| Crystal | Space group | System | Functional | Remark | Mean distance from the I site to its 3 nearest neighbours [Å] |
|---|---|---|---|---|---|
| W4As3Te2I3 | Pm | with the lattice vectors of W4As3Te2Br3 | PBE+D3(BJ) | doubtful | 2.833 |
| AlNbAs2I2 | P2/m | - | r²SCAN+D3(BJ) | - | 2.930 |